{"compound": "ice VIII (H2O)", "system": "+0.5% (001) biaxial strain", "method": "PBE+D3(BJ)", "remark": "doubtful", "distance from oxygen to the closest atom in its first coordination shell [angstrom]": 0.991, "longest O–neighbour distance in the first coordination sphere [angstrom]": 0.991}
{"compound": "SrCaTi2O6", "space_group": "Imm2", "method": "DFT-PBEsol", "V/N [Å³ per atom]": 11.5}
{"compound": "ScBN2", "space_group": "R3m", "method": "DFT (LDA)", "calculated band gap [eV]": 2.43}
{"compound": "HfGeSi2O8", "space_group": "P3m1", "method": "DFT-PBE", "electron effective mass [mₑ]": 0.64}
{"compound": "half-Heusler LuPtBi", "method": "DFT (r2SCAN)", "V/N [Å³ per atom]": 24.1}
{"compound": "Ga2Al2N3Sb", "space_group": "Pm", "system": "in the unit cell of Ga2Al2N3As", "method": "DFT (r2SCAN)", "density of states N(E) averaged over approximately E_F ± 0.2 eV [states/eV per atom]": 0.105}
{"compound": "ordered PbS0.5Se0.5", "system": "isolated sheet, in-plane ε_xx = ε_yy = +0.5%", "method": "DFT (LDA)", "ionisation energy [eV]": 4.59}
{"compound": "Ca2CoWS6", "space_group": "Fm-3m", "system": "at 8 GPa", "method": "AM05", "magnetic moment per atom [μB per atom]": 0.07}
{"compound": "FeCuSi2", "space_group": "Pmn21", "system": "at 6 GPa", "method": "PET-OMat-S (machine-learned potential)", "V/N [Å³ per atom]": 11.9}
{"compound": "YLaSiGeO7", "space_group": "P1", "method": "hybrid DFT (HSE06)", "calculated minimum direct energy gap [eV]": 6.147}
{"compound": "Hf2SSe2Te", "system": "sheet, on the lattice of Pt2SSe2Te", "method": "PBE+D3(BJ)", "calculated band gap [eV]": 0.00}
{"compound": "Nb4Se3", "space_group": "R-3m", "method": "GFN1-xTB (tight binding)", "Hill shear modulus [GPa]": 20.03, "Young's modulus E in the Hill approximation [GPa]": 53.02, "C11 [GPa]": 70.94, "C12 [GPa]": 26.21, "C13 [GPa]": 42.44, "C33 [GPa]": 105.3}